Calculated properties

formula, symmetry, case, functional, remark, result
ThZnSi, "P6_3/mmc, hexagonal", -, r²SCAN+rVV10, -, atomic volume 20.8 Å^3/atom
NaBaP, "P-62m, hexagonal", -, DFT-r2SCAN, -, piezoelectric d coefficient for hydrostatic loading 0.0 pC/N; maximum shear piezoelectric coefficient 1.5 pC/N; maximum thickness-shear electromechanical coupling coefficient k² 0.0 %
TiNbCCl2, P3m1, "wavelength: 633, thickness: 10", "PBEsol, from the optical spectrum", -, intraband plasma frequency 3.88 eV
A-site-ordered double perovskite BaSmMn2O6, "P4/mmm, tetragonal", -, DFT-r2SCAN, -, density 7.06 g/cm³; N(EF) 0.10 per eV per atom
CaCuZnP2, P3m1, -, r²SCAN+rVV10, -, lowest principal plasma energy 2.59 eV; fraction of incident solar radiation absorbed by a flat surface 60 %; −ε′/ε″ (633 nm) 0.00; optical reflectivity at a wavelength of 633 nm 8 %
RbAc2CuTeSe3, "Cmcm, orthorhombic", -, DFT-r2SCAN, -, atomic volume 33.9 Å^3/atom
Cs3Tl3WO6, "R3, rhombohedral", -, DFT-r2SCAN, -, magnetization M 0.00 μ_B/atom
WMn2B4, "Immm, orthorhombic", -, DFT-r2SCAN, -, largest local moment 2.16 μB; saturation magnetization 0.82 T; absolute spin polarisation at the Fermi level 29 %; min(E_non-FM) − EFM 19 meV per magnetic atom
TiGeO4, "P2_12_12, orthorhombic", -, DFT-r2SCAN, -, "highest piezoelectric coupling k² for thickness-longitudinal vibration 0.5 %; maximum longitudinal piezoelectric strain coefficient 3.3 pC/N; largest e33 over all crystal orientations 0.69 C m⁻²; largest thin-film transverse piezoelectric coefficient e31,f 1.14 C m⁻²; piezoelectric voltage coefficient g33 along the direction of its maximum 12.3 mV m/N; (e31,f²/ε)_max 4.7 GPa"
Li2Au3Sn, "P-3m1, trigonal", -, DFT-r2SCAN, -, density 11.92 g/cm³; energy above the convex hull of competing phases 8 meV/atom; crystal binding energy relative to isolated atoms 3.20 eV atom⁻¹; N(EF) 0.25 per eV per atom
BaCaTl, "I4mm, tetragonal", "wavelength: 532, thickness: 10", DFT-PBEsol, -, CIELAB chroma C*ab 5; fraction of incident solar radiation absorbed by a flat surface 37 %; visible light transmittance of a film 10 nm thick 40 %; spectral bandwidth of optical hyperbolicity 0.00 eV; difference in reflectivity between polarization directions at a wavelength of 532 nm 1 points
KAuTe2, P4/mbm, -, r²SCAN+rVV10, without LO-TO splitting, highest-frequency Γ mode without LO–TO splitting 182 cm⁻¹
Cs2Ni3S4, Fddd, -, DFT-HSE06, -, calculated energy band gap 2.45 eV
Be2Os(CN)6, "P1, triclinic", -, r²SCAN+rVV10, -, formation energy from the elements -0.11 eV atom⁻¹
NiGe2Se4, "P2/m, monoclinic", "gap: HSE06, wavelength: 1550, thickness: 500", "PBE with spin-orbit coupling, by independent particles and with the shift to HSE06's gap, at 1550 nm", -, real part of the refractive index at 1550 nm including spin-orbit effects (provided the direct gap exceeds the photon energy) 3.07; SOC-included birefringence at 1550 nm (if the photon energy is less than the direct gap) 0.372
hexagonal delafossite CuScO2, -, -, DFT-r2SCAN, -, electron effective mass for density of states calculations 2.27 m_e; smallest principal value of the conduction-band effective mass tensor 1.08 m_e; effective electron mass mn* in the direction of largest mass 1.20 m_e; energy separation to the next conduction band at the CBM 0.69 eV; DOS effective mass md* for holes 19.39 m_e; effective hole mass mh* along the direction of smallest mass 2.38 m_e
CuAlSi2As4, "I-4, tetragonal", -, DFT-r2SCAN, -, maximum eigenvalue of the hole effective-mass tensor 0.43 m_e; energy separation between the highest and second-highest valence bands at the VBM k-point 0.07 eV; minimum interband spacing to the next-higher band over near-edge electron states 0.04 eV; closest approach in energy of the top valence band to the next lower band around the VBM 0.02 eV; average effective mass of the heavier carrier 0.41 m_e
Na2Zn3As2Te, "P6_3mc, hexagonal", -, DFT-r2SCAN, -, density 4.69 g/cm³; energy above the convex hull of competing phases -2 meV/atom; crystal binding energy relative to isolated atoms 2.39 eV atom⁻¹
PtBrF, "P3m1, trigonal", -, the Bethe-Salpeter equation (on r²SCAN's bands), -, BSE-calculated electron–hole binding energy of the lowest-lying spin-singlet exciton 1.012 eV; energy of the first bright exciton relative to the lowest singlet exciton 471 meV; first bright exciton's total oscillator strength 0.14 per nm³; first bright exciton's oscillator strength in its most strongly absorbed polarisation 0.2 per nm³; singlet–triplet exchange splitting of the lowest exciton 340.7 meV
PdCuH2, "R-3m, rhombohedral", -, DFT-r2SCAN, -, atomic volume 8.0 Å^3/atom
RbSc5Te8, "C2/m, monoclinic", -, r²SCAN+rVV10, -, static k value 19.2
Ba2(O2)F2, C2/m, -, "an independent-particle absorption spectrum (r²SCAN, shifted to HSE06's gap)", -, threshold energy hν for an absorption coefficient of 1 per micron 5.81 eV; electronic contribution to the relative permittivity at the independent-particle level 2.77; reciprocal dispersive power 58.3; spread of the absorption onset energy E_onset between polarisations 0.04 eV; calculated energy of the absorption threshold above the fundamental gap 0.78 eV
HgI3, "Pmmn, orthorhombic", -, r²SCAN+D4, -, magnetization M 0.00 μ_B/atom
Pd2Se2S, "Cmc2_1, orthorhombic", -, r²SCAN+rVV10, -, density 5.19 g/cm³; energy above the convex hull of competing phases 143 meV/atom; crystal binding energy relative to isolated atoms 3.71 eV atom⁻¹; N(EF) 0.05 per eV per atom
Ca2MnAs2, "Cmc2_1, orthorhombic", -, DFT-HSE06, -, calculated min. direct gap 2.05 eV
Hf2ZnH2, I4/mmm, -, DFT-r2SCAN, -, density 11.46 g/cm³; energy above the convex hull of competing phases 37 meV/atom; crystal binding energy relative to isolated atoms 4.17 eV atom⁻¹; N(EF) 0.39 per eV per atom
AgICl4, "I4/mcm, tetragonal", -, r²SCAN+D4, -, magnetization M 0.00 μ_B/atom
Cs3Nb(O2)4, I-42m, -, DFT-r2SCAN, -, atomic volume 19.1 Å^3/atom
TiO(C4O4), P4, -, r²SCAN+rVV10, -, static k value 14.9
SmBiV2O8, "I-4m2, tetragonal", -, DFT-PBEsol, -, high-frequency relative permittivity 4.99; lowest Γ-point optical vibrational wavenumber 54 cm⁻¹; top of the phonon spectrum at Γ with the LO–TO correction applied 930 cm⁻¹; width of the range with a negative dielectric constant within the 770–1250 cm⁻¹ window 105 cm⁻¹
BaAl2O4, P6322, -, "a calculation of effective masses (r²SCAN on HSE06's structure, without spin-orbit coupling)", -, effective hole mass mh* along the direction of smallest mass 1.51 m_e; maximum eigenvalue of the hole effective-mass tensor 18.87 m_e; energy separation between the highest and second-highest valence bands at the VBM k-point 0.43 eV; minimum interband spacing to the next-higher band over near-edge electron states 1.38 eV; closest approach in energy of the top valence band to the next lower band around the VBM 0.00 eV
Nd4ON3, "Pm-3m, cubic", -, "a learned potential, quasi-harmonic to first order, on a structure that the potential relaxed and DFT didn't", -, mean linear thermal expansivity at 300 K calculated with a machine-learned force field (MLFF) 8.3 ppm/K; mean linear thermal expansion coefficient from 300 to 1000 K predicted by a machine-learning potential 9.1 ppm/K; mean Grüneisen constant at 300 K using a machine-learned force field 1.65; MLIP-predicted isochoric thermal pressure coefficient at 300 K 3.73 MPa/K; MLIP-predicted coefficient of thermal expansion αa at 300 K 8.3 ppm/K; linear thermal expansion coefficient along the b axis at 300 K from a machine-learned potential 8.3 ppm/K